Simulation summary

Formula	Space group	Theory	Result
C₆H₆N₂O₃	P1̄	r2SCAN+rVV10	C 2p electron count per atom (filled states) 2.4; occupied C 2p band center relative to the valence band maximum -5.03 eV; H 1s electron count per atom (filled states) 0.6; occupied H 1s band center relative to the valence band maximum -5.26 eV; O 2p electron count per atom (filled states) 4.6; occupied O 2p band center relative to the valence band maximum -3.04 eV
Ba2CuO3	Immm	r2SCAN	Ba 5p electron count per atom (filled states) 5.8; occupied Ba 5p band center relative to the valence band maximum -11.75 eV; Cu 3d electron count per atom (filled states) 9.3; occupied Cu 3d band center relative to the valence band maximum -2.88 eV; O 2p electron count per atom (filled states) 5.3; occupied O 2p band center relative to the valence band maximum -2.45 eV
LiSr2Pt2Al	Ibam	r2SCAN	Pt 5d electron count per atom (filled states) 9.4; mean energy of the filled platinum 5d states measured from the Fermi level -3.18 eV; Al 3p electron count per atom (filled states) 2.2; mean energy of the filled aluminum 3p states measured from the Fermi level -3.68 eV
PaY₂Rb₃Te₆	C2/m	r2SCAN+rVV10	Te 5s electron count per atom (filled states) 1.7; mean energy of the filled tellurium 5s states measured from the Fermi level -11.78 eV; Te 5p electron count per atom (filled states) 4.8; mean energy of the filled tellurium 5p states measured from the Fermi level -3.43 eV
NbTi₂Hf	P4/mmm	r2SCAN	Hf 5d electron count per atom (filled states) 3.1; mean energy of the filled hafnium 5d states measured from the Fermi level -1.39 eV; Ti 3d electron count per atom (filled states) 2.9; mean energy of the filled titanium 3d states measured from the Fermi level -1.14 eV; Nb 4d electron count per atom (filled states) 4.5; mean energy of the filled niobium 4d states measured from the Fermi level -1.52 eV
V₂TlCl₈	C2/m	r2SCAN+U+rVV10	Tl 6s electron count per atom (filled states) 2.0; mean energy of the filled thallium 6s states measured from the Fermi level -4.07 eV; Tl 6p electron count per atom (filled states) 0.7; V 3d electron count per atom (filled states) 3.4; mean energy of the filled vanadium 3d states measured from the Fermi level -2.86 eV; Cl 3p electron count per atom (filled states) 5.4
NaAuIn2	Cmcm	r2SCAN	Au 5d electron count per atom (filled states) 9.6; mean energy of the filled gold 5d states measured from the Fermi level -4.96 eV; In 5s electron count per atom (filled states) 1.3; mean energy of the filled indium 5s states measured from the Fermi level -5.53 eV; In 5p electron count per atom (filled states) 2.2; mean energy of the filled indium 5p states measured from the Fermi level -2.91 eV
NpRa₂S₆	P4₂/nmc	r2SCAN+rVV10	Np 6d electron count per atom (filled states) 2.4; Np 5f electron count per atom (filled states) 4.0; occupied Np 5f band center relative to the valence band maximum -0.86 eV; S 3p electron count per atom (filled states) 4.7; occupied S 3p band center relative to the valence band maximum -2.54 eV
In₉Ag₂Y₃	Immm	r2SCAN	Y 4d electron count per atom (filled states) 2.1; mean energy of the filled yttrium 4d states measured from the Fermi level -2.02 eV; Ag 4d electron count per atom (filled states) 9.7; mean energy of the filled silver 4d states measured from the Fermi level -5.52 eV; In 5s electron count per atom (filled states) 1.1; mean energy of the filled indium 5s states measured from the Fermi level -6.16 eV
α-PbTeO₃	-	r2SCAN	Te 5p electron count per atom (filled states) 2.0; occupied Te 5p band center relative to the valence band maximum -3.93 eV; O 2p electron count per atom (filled states) 5.0; occupied O 2p band center relative to the valence band maximum -2.37 eV
Y₈CN₃S₃	R3̄m	r2SCAN	Y 4d electron count per atom (filled states) 1.7; mean energy of the filled yttrium 4d states measured from the Fermi level -3.04 eV; C 2p electron count per atom (filled states) 3.3; mean energy of the filled carbon 2p states measured from the Fermi level -2.31 eV; N 2p electron count per atom (filled states) 4.2; mean energy of the filled nitrogen 2p states measured from the Fermi level -3.65 eV
Ga₇Au₄Ca₃	C2/m	r2SCAN	Au 5d electron count per atom (filled states) 9.6; mean energy of the filled gold 5d states measured from the Fermi level -5.32 eV; Ga 4s electron count per atom (filled states) 1.3; mean energy of the filled gallium 4s states measured from the Fermi level -6.37 eV; Ga 4p electron count per atom (filled states) 2.4; mean energy of the filled gallium 4p states measured from the Fermi level -3.35 eV
La4RhAu3	Pmm2	r2SCAN	Au 5d electron count per atom (filled states) 9.5; mean energy of the filled gold 5d states measured from the Fermi level -5.06 eV
TcK₂I₂Cl₄	C2/m	r2SCAN+rVV10	Cl 3p electron count per atom (filled states) 5.5; occupied Cl 3p band center relative to the valence band maximum -2.45 eV
Rh₅HfGe	P4/mmm	r2SCAN	Hf 5d electron count per atom (filled states) 2.8; mean energy of the filled hafnium 5d states measured from the Fermi level -2.71 eV; Rh 4d electron count per atom (filled states) 8.3; mean energy of the filled rhodium 4d states measured from the Fermi level -2.47 eV; Ge 4s electron count per atom (filled states) 1.3; mean energy of the filled germanium 4s states measured from the Fermi level -9.58 eV
Sn₆V₆Sc	P6/mmm	r2SCAN	Sc 3d electron count per atom (filled states) 2.0; mean energy of the filled scandium 3d states measured from the Fermi level -1.67 eV; V 3d electron count per atom (filled states) 4.0; mean energy of the filled vanadium 3d states measured from the Fermi level -1.53 eV; Sn 5s electron count per atom (filled states) 1.4; mean energy of the filled tin 5s states measured from the Fermi level -7.79 eV